With DFT (r2SCAN), we obtain for the ZrZnGa<sub>2</sub> (100) surface (space group P4/mmm) an E<sub>surf</sub> of 1.5 J m-2.
Calculations on the (20-1) surface of β-Y2Si2O7 (space group C2/m) with DFT (r2SCAN) yield an E<sub>surf</sub> of 1.2 J m-2.
Calculations on the (001) surface of α-MnMoO4-type CrVO4 (space group C2/m) with r2SCAN+U+rVV10 yield an E<sub>surf</sub> of 1.1 J m-2.
With r2SCAN+rVV10, we obtain for the Ag<sub>16</sub>AuSn<sub>7</sub>Te<sub>8</sub>S<sub>16</sub> (001) surface (space group Cm) an E<sub>surf</sub> of 0.4 J m-2.
Calculations on the Cs<sub>2</sub>PbTe<sub>3</sub> (31-1) surface (space group C2/m) with r2SCAN+rVV10 yield an E<sub>surf</sub> of 0.2 J m-2.
With DFT (r2SCAN), we obtain for the Lu<sub>7</sub>Bi<sub>8</sub>RuO<sub>32</sub> (11-1) surface (space group P1) an E<sub>surf</sub> of 0.8 J m-2.
Calculations on the CaAl<sub>5</sub> (21-32) surface (space group P6/mmm) with r2SCAN+rVV10 yield an E<sub>surf</sub> of 1.0 J m-2.
Calculations on the magnesium scandium selenide spinel (310) surface with DFT (r2SCAN) yield an E<sub>surf</sub> of 0.7 J m-2.